Computed values

| compound | space group | system | method | remark | E_surf [J/m2] |
|---|---|---|---|---|---|
| CdInSbSe (112̄0) | R3m | 13.4 Å film | LAK | doubtful: it includes the strain energy of another functional's geometry | 0.36 |
| Ba₂MgF₆ (100) | I4/mmm | 4.0 Å film | HSE12s+SOC | doubtful: it includes the strain energy of another functional's geometry | 0.36 |
| Ru2RhAl3 | P4/mmm | (110) surface, 8.4 Å film | LDA | doubtful: it includes the strain energy of another functional's geometry | 2.60 |
| Mn3Co5Ni2 | P4/mmm | (110) surface, 3.4 Å film | HSE06 | not the ground state; doubtful: it includes the strain energy of another functional's geometry | 1.10 |
| Cs2MnF2Cl4 | I4/mmm | (100) surface, 10.3 Å film | HSE06 | - | 0.10 |
| Hf₂Zr₂VN₅ (110) | C2/m | 11.9 Å film | PET-OMat-S (machine-learned potential) | - | 2.28 |
| Hf2Ga2Al | Fdd2 | (100) surface, 7.0 Å film | HSE06 | doubtful: it includes the strain energy of another functional's geometry | 1.80 |
| KCrOsO6 | P312 | (11-20) surface, 10.2 Å film | PBEsol | not the ground state | 0.07 |
| Bi₂AsTe (101̄0) | R3̄m | 3.9 Å film | r²SCAN+SOC | doubtful: it includes the strain energy of another functional's geometry | 0.36 |
| Ti₆AuAs₂ (101̄0) | P6̄2m | 12.1 Å film | r2SCAN | - | 1.96 |
| LaBi₂Sb₂ (001) | Cmcm | 9.5 Å film | PBEsol | - | 0.52 |
| ZrTe₂ (010) | C2/m | 3.9 Å film | r²SCAN+SOC | doubtful: it includes the strain energy of another functional's geometry | 0.36 |
| Y₂Ni₂Ga (010) | Immm | 7.9 Å film | PBEsol | - | 1.51 |
| ordered Mg₀.₅Hg₀.₂₅Zn₀.₂₅S (100) | I4̄2m | 14.2 Å film | PBEsol | - | 0.99 |
| BeZnTe₂ (110) | I4̄2d | 8.3 Å film | PBEsol | - | 0.41 |
| Nb₂WSi₂ (100) | P4/mbm | 13.1 Å film | SevenNet-0 (machine-learned potential) | - | 2.40 |
| Mg₂Pd (100) | I4/mcm | 9.5 Å film | r2SCAN | - | 1.30 |
| CdHgS2 | P3m1 | (11-20) surface, 10.4 Å film | PET-OMat-S (machine-learned potential) | - | 0.21 |
| ZrPtGe (010) | Pnma | 5.9 Å film | HSE06 | doubtful: it includes the strain energy of another functional's geometry | 2.25 |
| RbK₂P (110) | Fm3̄m | 16.8 Å film | PBEsol | - | 0.28 |
| Y₃Rh₂PdIn₃ (101̄0) | P6̄2m | 19.4 Å film | r2SCAN | - | 1.35 |
| V₈Ru (101) | I4/mmm | 5.6 Å film | r²SCAN+SOC | doubtful: it includes the strain energy of another functional's geometry | 3.07 |
| SrZn₂Sn₂ (010) | P2₁/m | 6.8 Å film | PBEsol | - | 0.72 |
| Sr2BiF2 | I4/mmm | (101) surface, 7.8 Å film | HSE06 | doubtful: it includes the strain energy of another functional's geometry | 0.60 |
| RhAs (100) | Pnma | 14.1 Å film | PBEsol | - | 1.76 |
| ScZrZn₂ (110) | P4/mmm | 11.5 Å film | rev-vdW-DF2 | doubtful: it includes the strain energy of another functional's geometry | 1.59 |
| ordered Ga₀.₂Al₀.₈N (001) | Immm | 7.2 Å film | PBEsol | - | 3.38 |
| CrB-type SrGe (001) | Cmcm | 18.6 Å film | HSE06 | doubtful: it includes the strain energy of another functional's geometry | 0.55 |
| LaGa₃ (001) | C2/m | 20.8 Å film | PBEsol | - | 1.07 |
| Nb₆MoRu (100) | I4/mmm | 9.1 Å film | r2SCAN | - | 2.53 |
| In₂SbSe (110) | P4/mmm | 8.9 Å film | LDA | doubtful: it includes the strain energy of another functional's geometry | 0.40 |
| LaSbO₄ (001) | I4₁/a | 11.6 Å film | r2SCAN | - | 0.88 |